crystal  symmetry  functional  remark  result
barium zinc germanide (Ba<sub>2</sub>Zn<sub>7</sub>Ge)  P-4m2, tetragonal  r2SCAN meta-GGA  -  density of states within about 0.2 eV of the Fermi energy 0.654 states/eV per atom
CaPb<sub>3</sub> intermetallic  Pm-3m, cubic  DFT-LDA  doubtful  density of states within about 0.2 eV of the Fermi energy 0.471 states/eV per atom; average electron speed at the Fermi level 4.910 10⁵ m/s
CrIr<sub>2</sub>Zn intermetallic  P4/mmm, tetragonal  DFT-LDA  -  density of states within about 0.2 eV of the Fermi energy 0.676 states/eV per atom; average electron speed at the Fermi level 4.904 10⁵ m/s
ScMnPd<sub>4</sub> intermetallic  F-43m, cubic  r2SCAN meta-GGA  -  density of states within about 0.2 eV of the Fermi energy 0.483 states/eV per atom; spin polarisation near the Fermi level -19.30 %; largest single-site spin moment (m<sub>max</sub>) 4.379 μB